Simulation summary

[HSE06] Al1 F6 Li1 Zn1 (space group P-31c): calculated band gap Eg = 8.4 eV